Computed values

Within Boltzmann equation in the hybrid HSE06, monoclinic HfVO4 (C2/m) (remark: without scattering by spins) is found to have an anisotropy factor κ_lat(max)/κ_lat(min) at T = 300 K from the BTE with the HSE06 hybrid functional of 1.90, a lattice contribution to the thermal conductivity at 300 K, minimized over direction (Boltzmann equation, HSE06 hybrid functional) of 5.48 W/(m K) and an average lattice thermal conductivity at 300 K (HSE06) of 7.84 W/(m K).

Within Boltzmann equation in the hybrid HSE06, triclinic InV3O8 (P1) (remark: without scattering by spins) is found to have an anisotropy factor κ_lat(max)/κ_lat(min) at T = 300 K from the BTE with the HSE06 hybrid functional of 1.59, a lattice contribution to the thermal conductivity at 300 K, minimized over direction (Boltzmann equation, HSE06 hybrid functional) of 2.72 W/(m K), an average κ_L at 300 K (HSE06, BTE) of 3.61 W/(m K) and a directionally averaged HSE06 κ_L at 300 K with 50 nm grains of 2.4 W/(m K).

rhombohedral Ho2SiI2 (R-3m) was studied in Boltzmann equation in the hybrid HSE06+D3, where its anisotropy factor κ_lat(max)/κ_lat(min) at T = 300 K from the BTE with the HSE06 hybrid functional equals 4.57, its relative coherence contribution to the lattice thermal conductivity at 300 K (BTE, HSE06) equals 0.93 %, its mean relative phonon linewidth at 300 K (BTE, HSE06) equals 0.71 %, its lattice contribution to the thermal conductivity at 300 K, minimized over direction (Boltzmann equation, HSE06 hybrid functional) equals 1.75 W/(m K) and its average lattice thermal conductivity at 300 K (HSE06) equals 5.93 W/(m K).

monoclinic BaBi2O4 (C2/m) was studied in Boltzmann equation in the hybrid HSE06+D3 (remark: relaxed again to a c axis 12% shorter than its try's), where its anisotropy factor κ_lat(max)/κ_lat(min) at T = 300 K from the BTE with the HSE06 hybrid functional equals 4.84, its relative coherence contribution to the lattice thermal conductivity at 300 K (BTE, HSE06) equals 12.21 %, its mean relative phonon linewidth at 300 K (BTE, HSE06) equals 3.50 %, its lattice contribution to the thermal conductivity at 300 K, minimized over direction (Boltzmann equation, HSE06 hybrid functional) equals 1.14 W/(m K) and its average lattice thermal conductivity at 300 K (HSE06) equals 2.74 W/(m K).

Within Boltzmann equation in the hybrid HSE06, ZnInAsSe (R3m) is found to have an anisotropy factor κ_lat(max)/κ_lat(min) at T = 300 K from the BTE with the HSE06 hybrid functional of 1.04, a lattice contribution to the thermal conductivity at 300 K, minimized over direction (Boltzmann equation, HSE06 hybrid functional) of 9.38 W/(m K), a mode-averaged phonon linewidth normalized by frequency at 300 K with the HSE06 hybrid functional of 1.6 % and an average κ_L at 300 K (HSE06, BTE) of 9.52 W/(m K).

tetragonal ordered PbZr0.25Ti0.75O3 (I4mm) (temperature: 300) was studied in Boltzmann equation in the hybrid HSE06, where its anisotropy factor κ_lat(max)/κ_lat(min) at T = 300 K from the BTE with the HSE06 hybrid functional equals 1.53 and its mean relative phonon linewidth at 300 K (BTE, HSE06) equals 5.20 %.

orthorhombic In2VO5 (Pna21) was studied in Boltzmann equation in the hybrid HSE06 (remark: without scattering by spins, k-mesh untested), where its anisotropy factor κ_lat(max)/κ_lat(min) at T = 300 K from the BTE with the HSE06 hybrid functional equals 1.35, its lattice contribution to the thermal conductivity at 300 K, minimized over direction (Boltzmann equation, HSE06 hybrid functional) equals 3.95 W/(m K) and its average lattice thermal conductivity at 300 K (HSE06) equals 4.77 W/(m K).

tetragonal Ca2FeAlPO3 (P4/nmm) was studied in Boltzmann equation in the hybrid HSE06 (remark: without scattering by spins), where its anisotropy factor κ_lat(max)/κ_lat(min) at T = 300 K from the BTE with the HSE06 hybrid functional equals 2.06, its lattice contribution to the thermal conductivity at 300 K, minimized over direction (Boltzmann equation, HSE06 hybrid functional) equals 4.00 W/(m K) and its average lattice thermal conductivity at 300 K (HSE06) equals 6.83 W/(m K).

Within Boltzmann equation in the hybrid HSE06, triclinic SrFeN2 (P-1) (remark: without scattering by spins) is found to have an anisotropy factor κ_lat(max)/κ_lat(min) at T = 300 K from the BTE with the HSE06 hybrid functional of 1.46, a lattice contribution to the thermal conductivity at 300 K, minimized over direction (Boltzmann equation, HSE06 hybrid functional) of 2.19 W/(m K) and an average lattice thermal conductivity at 300 K (HSE06) of 2.71 W/(m K).

Within Boltzmann equation in the hybrid HSE06, tetragonal La2SnSe (I41/amd) (remark: without scattering by electrons; metallic, and in good metals electrons carry most of the heat; the lattice part leaves out scattering by electrons, so may be too high) is found to have an anisotropy factor κ_lat(max)/κ_lat(min) at T = 300 K from the BTE with the HSE06 hybrid functional of 1.30, a lattice contribution to the thermal conductivity at 300 K, minimized over direction (Boltzmann equation, HSE06 hybrid functional) of 8.17 W/(m K), an average κ_L at 300 K (HSE06, BTE) of 9.82 W/(m K) and a directionally averaged HSE06 κ_L at 300 K with 20 nm grains of 3.41 W/(m K).

CoSn(BO3)2 (R-3) was studied in Boltzmann equation in the hybrid HSE06 (remark: without scattering by spins), where its anisotropy factor κ_lat(max)/κ_lat(min) at T = 300 K from the BTE with the HSE06 hybrid functional equals 1.36, its lattice contribution to the thermal conductivity at 300 K, minimized over direction (Boltzmann equation, HSE06 hybrid functional) equals 10.84 W/(m K) and its average lattice thermal conductivity at 300 K (HSE06) equals 13.47 W/(m K).

orthorhombic Ni3(AsO4)2 (nickel orthoarsenate) (Cmce) was studied in Boltzmann equation in the hybrid HSE06 (remark: without scattering by spins), where its anisotropy factor κ_lat(max)/κ_lat(min) at T = 300 K from the BTE with the HSE06 hybrid functional equals 1.33, its lattice contribution to the thermal conductivity at 300 K, minimized over direction (Boltzmann equation, HSE06 hybrid functional) equals 10.96 W/(m K) and its average lattice thermal conductivity at 300 K (HSE06) equals 12.74 W/(m K).

Within Boltzmann equation in the hybrid HSE06, tetragonal Mg4VO5 (I4/m) (remark: without scattering by spins) is found to have an anisotropy factor κ_lat(max)/κ_lat(min) at T = 300 K from the BTE with the HSE06 hybrid functional of 1.03, a smallest eigenvalue of the HSE06 κ_l tensor at 300 K of 31.9 W/(m K) and an average κ_L at 300 K (HSE06, BTE) of 32.29 W/(m K).

monoclinic LiNi3O4 (C2/m) was studied in Boltzmann equation in the hybrid HSE06 (remark: without scattering by spins), where its anisotropy factor κ_lat(max)/κ_lat(min) at T = 300 K from the BTE with the HSE06 hybrid functional equals 1.39, its lattice contribution to the thermal conductivity at 300 K, minimized over direction (Boltzmann equation, HSE06 hybrid functional) equals 7.97 W/(m K), its average κ_L at 300 K (HSE06, BTE) equals 9.69 W/(m K) and its directionally averaged HSE06 κ_L at 300 K with 20 nm grains equals 3.97 W/(m K).

orthorhombic Cu3ScO6 (Cmmm) was studied in Boltzmann equation in the hybrid HSE06 (remark: without scattering by spins, k-mesh untested), where its anisotropy factor κ_lat(max)/κ_lat(min) at T = 300 K from the BTE with the HSE06 hybrid functional equals 1.14, its lattice contribution to the thermal conductivity at 300 K, minimized over direction (Boltzmann equation, HSE06 hybrid functional) equals 9.89 W/(m K) and its average lattice thermal conductivity at 300 K (HSE06) equals 10.69 W/(m K).

monoclinic Na4CuO3 (Cc) was studied in Boltzmann equation in the hybrid HSE06 (remark: without scattering by spins), where its anisotropy factor κ_lat(max)/κ_lat(min) at T = 300 K from the BTE with the HSE06 hybrid functional equals 1.17, its lattice contribution to the thermal conductivity at 300 K, minimized over direction (Boltzmann equation, HSE06 hybrid functional) equals 1.14 W/(m K) and its average κ_L at 300 K (HSE06, BTE) equals 1.23 W/(m K).

monoclinic Rb2Mn3O4 (C2/c) was studied in Boltzmann equation in the hybrid HSE06 (remark: without scattering by spins), where its anisotropy factor κ_lat(max)/κ_lat(min) at T = 300 K from the BTE with the HSE06 hybrid functional equals 1.77, its lattice contribution to the thermal conductivity at 300 K, minimized over direction (Boltzmann equation, HSE06 hybrid functional) equals 1.16 W/(m K) and its average lattice thermal conductivity at 300 K (HSE06) equals 1.58 W/(m K).

monoclinic CaNiAs2O7 (P21/c) was studied in Boltzmann equation in the hybrid HSE06 (remark: without scattering by spins), where its anisotropy factor κ_lat(max)/κ_lat(min) at T = 300 K from the BTE with the HSE06 hybrid functional equals 1.35, its lattice contribution to the thermal conductivity at 300 K, minimized over direction (Boltzmann equation, HSE06 hybrid functional) equals 1.76 W/(m K) and its average lattice thermal conductivity at 300 K (HSE06) equals 2.02 W/(m K).

MgHg4Te5 (I-4m2) was studied in Boltzmann equation in the hybrid HSE06 (remark: k-mesh untested), where its anisotropy factor κ_lat(max)/κ_lat(min) at T = 300 K from the BTE with the HSE06 hybrid functional equals 1.29, its lattice contribution to the thermal conductivity at 300 K, minimized over direction (Boltzmann equation, HSE06 hybrid functional) equals 0.88 W/(m K) and its average lattice thermal conductivity at 300 K (HSE06) equals 1.05 W/(m K).

triclinic SnV3O8 (P1) was studied in Boltzmann equation in the hybrid HSE06 (remark: without scattering by spins), where its anisotropy factor κ_lat(max)/κ_lat(min) at T = 300 K from the BTE with the HSE06 hybrid functional equals 1.51, its lattice contribution to the thermal conductivity at 300 K, minimized over direction (Boltzmann equation, HSE06 hybrid functional) equals 7.00 W/(m K) and its average κ_L at 300 K (HSE06, BTE) equals 9.19 W/(m K).

Within Boltzmann equation in the hybrid HSE06, Mn(SeO3)2 (P21/c) (remark: without scattering by spins) is found to have an anisotropy factor κ_lat(max)/κ_lat(min) at T = 300 K from the BTE with the HSE06 hybrid functional of 2.44, a lattice contribution to the thermal conductivity at 300 K, minimized over direction (Boltzmann equation, HSE06 hybrid functional) of 6.58 W/(m K) and an average lattice thermal conductivity at 300 K (HSE06) of 11.0 W/(m K).

rhombohedral La3MoO6 (R-3) was studied in Boltzmann equation in the hybrid HSE06 (remark: without scattering by spins), where its anisotropy factor κ_lat(max)/κ_lat(min) at T = 300 K from the BTE with the HSE06 hybrid functional equals 1.48, its smallest eigenvalue of the HSE06 κ_l tensor at 300 K equals 4.94 W/(m K) and its average κ_L at 300 K (HSE06, BTE) equals 6.52 W/(m K).

Within Boltzmann equation in the hybrid HSE06, tetragonal CrGeSbO6 (P42nm) (remark: without scattering by spins) is found to have an anisotropy factor κ_lat(max)/κ_lat(min) at T = 300 K from the BTE with the HSE06 hybrid functional of 1.26, a lattice contribution to the thermal conductivity at 300 K, minimized over direction (Boltzmann equation, HSE06 hybrid functional) of 32.06 W/(m K) and an average lattice thermal conductivity at 300 K (HSE06) of 34.83 W/(m K).

Within Boltzmann equation in the hybrid HSE06, monoclinic ScV2O6 (Cm) (remark: without scattering by spins) is found to have an anisotropy factor κ_lat(max)/κ_lat(min) at T = 300 K from the BTE with the HSE06 hybrid functional of 2.00, a lattice contribution to the thermal conductivity at 300 K, minimized over direction (Boltzmann equation, HSE06 hybrid functional) of 1.74 W/(m K) and an average lattice thermal conductivity at 300 K (HSE06) of 2.76 W/(m K).